First-principles data

HSE06 hybrid DFT run on BaLi₂Sb₂Sr (space group P-3m1) finished: E_form = -1.1 eV atom⁻¹
HSE06 hybrid DFT run on K2CdThTeS3 (space group Pm) (remark: doubtful: it includes the strain energy of another functional's geometry) finished: E_form = -1.4 eV atom⁻¹
DFT-LDA run on Fe₃PbSn₂ (space group P-6m2) (remark: doubtful: it includes the strain energy of another functional's geometry) finished: E_form = 0.2 eV atom⁻¹
r2SCAN+SOC run on CGeSi₁₀ (space group Cm) finished: E_form = 0.1 eV atom⁻¹
optB88-vdW run on CaIr₂La (space group Fm-3m) finished: E_form = -0.5 eV atom⁻¹
HSE06 hybrid DFT run on Ge₃LaOs (space group I4mm) finished: E_form = -0.6 eV atom⁻¹
DFT (PBEsol) run on CdHgSe₃Zn (space group Cc) finished: E_form = -0.5 eV atom⁻¹
DFT (PBEsol) run on Au₄Br₃ClSe₄ (space group P1) finished: E_form = -0.2 eV atom⁻¹